r²SCAN on HSE06 geometries predicts that Co on the Ti site in rutile titanium(IV) oxide (P42/mnm) (charge -2, spin 3/2, about D2h symmetry, nucleus: Co with 6 O at 2.05 to 2.08 Å, part of the defect and with the most spin) (remark: not checked against measurements) has a quadrupolar coupling constant CQ of ⁵⁹Co of -92.7 MHz.
DD-PBE0 on HSE06 geometries predicts that Co on the Zr site in monoclinic zirconium(IV) oxide (charge -1, spin 2, about C1 symmetry, nucleus: Co with 5 O at 1.89 to 2.30 Å, part of the defect and with the most spin) (remark: not checked against measurements) has a quadrupolar coupling constant CQ of ⁵⁹Co of 181 MHz.
HSE06 hybrid DFT gives Co on the Si site in 3C-carborundum (3C polytype, charge -2, spin 3/2, about Td symmetry, nucleus: Co with 4 C at 2.02 Å, part of the defect and with the most spin) (remark: not checked against measurements) a quadrupolar coupling constant CQ of ⁵⁹Co of 0.00 MHz.